DFT results

compound & symmetry & theory & result \\
\hline
Ba₂Ce₃S₈ & C2/m, #12 & r²SCAN+rVV10 shifted to the HSE06 gap & refractive index at 589 nm (perpendicular to the bc plane) 2.54; refractive index at 589 nm (along c) 2.77; refractive index at 589 nm (along b) 2.88 \\
Li₄PtGeO₆ & C2, #5 & r²SCAN shifted to the HSE06 gap & refractive index at 589 nm (perpendicular to the ab plane) 1.98; refractive index at 589 nm (along b) 2.12; refractive index at 589 nm (along a) 2.12 \\
AuCr₃O₈ & C2/m, #12 & r²SCAN+U shifted to the HSE06 gap & refractive index at 589 nm (at 32° from c) 2.50; refractive index at 589 nm (nearly perpendicular to the ac plane) 2.63; refractive index at 589 nm (at 42° from a) 3.26 \\
SrCuSbS₃ & Pbam, #55 & r²SCAN shifted to the HSE06 gap & refractive index at 589 nm (along a) 2.86; refractive index at 589 nm (along b) 2.85; refractive index at 589 nm (along c) 2.84 \\
SrRh2O4 & Pnma & r²SCAN shifted to the HSE06 gap & refractive index at 589 nm (along a) 2.71; refractive index at 589 nm (along b) 2.78; refractive index at 589 nm (along c) 2.73 \\
Ba₂TaMoN₅ & Cmc2₁, #36 & r²SCAN shifted to the HSE06 gap & refractive index at 589 nm (along a) 2.93; refractive index at 589 nm (along b) 2.78; refractive index at 589 nm (along c) 2.53 \\
KBa₂PaO₅ & Immm, #71 & r²SCAN shifted to the HSE06 gap+SOC & refractive index at 589 nm (along a) 1.86; refractive index at 589 nm (along b) 1.86; refractive index at 589 nm (along c) 1.92 \\
K₄US₅ & I4, #79 & r²SCAN+rVV10 shifted to the HSE06 gap & refractive index at 589 nm (across c) 2.36; refractive index at 589 nm (along c) 2.28 \\
C11H19Cl2NO3RuS2 & P-1 & r²SCAN+rVV10 shifted to the HSE06 gap & refractive index at 589 nm (at 31° from a) 1.72; refractive index at 589 nm (at 56° from b) 1.91; refractive index at 589 nm (at 20° from c) 2.27 \\
C4H4F3LiO6S & P21/c & r²SCAN+rVV10 shifted to the HSE06 gap & refractive index at 589 nm (at 54° from c) 1.47; refractive index at 589 nm (along b) 1.53; refractive index at 589 nm (at 36° from a) 1.54 \\
Na2CaNpSe4 & P2/m & r²SCAN+rVV10 shifted to the HSE06 gap & refractive index at 589 nm (at 39° from c) 2.37; refractive index at 589 nm (along b) 2.60; refractive index at 589 nm (at 19° from a) 2.64 \\
Sc2TiTe4 & C2/m & r²SCAN+rVV10 shifted to the HSE06 gap & refractive index at 589 nm (at 17° from a) 2.94; refractive index at 589 nm (at 13° from b) 3.27; refractive index at 589 nm (at 19° from c) 3.44 \\